Computed values

We ran r2SCAN on Hf2 N1 Pd1 (R3m, rhombohedral) and found that its density is 13.09 g/cm³, its mean distance to the nearest neighbour is 2.384 Å, its lattice constant a is 3.174 Å, its lattice constant c is 20.82 Å and its mean distance from the Hf site to its 3 nearest neighbours is 2.241 Å.

When N3 O2 S1 Sc6 (C2/m, monoclinic) is calculated with r2SCAN, the density is 4.237 g/cm³, the mean distance to the nearest neighbour is 2.213 Å, the lattice constant a is 5.621 Å, the lattice constant b is 9.736 Å, the lattice constant c is 5.698 Å and the β of the conventional cell is 109.2 °.

When Ag2 Cu1 F6 Ga1 (C2/m, monoclinic) is calculated with r2SCAN, the density is 5.684 g/cm³, the lattice constant a is 6.733 Å, the lattice constant b is 8.550 Å, the lattice constant c is 4.976 Å and the β of the conventional cell is 109.2 °.

We ran r2SCAN+rVV10 on O2 Pt3 Se3 Te1 (Cm, monoclinic) and found that its density is 9.508 g/cm³, its mean distance to the nearest neighbour is 2.293 Å, its lattice constant a is 12.43 Å, its lattice constant b is 3.576 Å, its lattice constant c is 7.801 Å and its β of the conventional cell is 98.46 °.

When ordered AgIn0.5Al0.5Se0.5S1.5 (P1, triclinic) is calculated with r2SCAN, the density is 4.672 g/cm³, the mean distance to the nearest neighbour is 2.379 Å, the lattice constant a is 5.836 Å, the lattice constant b is 5.922 Å, the lattice constant c is 6.848 Å and the mean distance from the Ag site to its 4 nearest neighbours is 2.592 Å.

We ran r2SCAN on B3Al4P3As4 (R3m) and found that its density is 3.513 g/cm³, its mean distance to the nearest neighbour is 2.169 Å, its lattice constant a is 3.679 Å, its lattice constant c is 64.50 Å and its mean distance from the B site to its 4 nearest neighbours is 2.168 Å.

When Cu1 Zr4 (I4/mmm, tetragonal) is calculated with r2SCAN, the density is 6.846 g/cm³, the mean distance to the nearest neighbour is 2.978 Å, the lattice constant a is 3.191 Å, the lattice constant c is 20.42 Å and the mean distance from the Cu site to its 12 nearest neighbours is 2.961 Å.

We ran PBEsol on Au2 Ga1 Sn1 Sr1 (Imm2, orthorhombic) and found that its density is 9.906 g/cm³, its mean distance to the nearest neighbour is 2.731 Å, its lattice constant a is 4.335 Å, its lattice constant b is 4.396 Å, its lattice constant c is 11.79 Å and its mean distance from the Au site to its first shell of neighbours is 2.882 Å.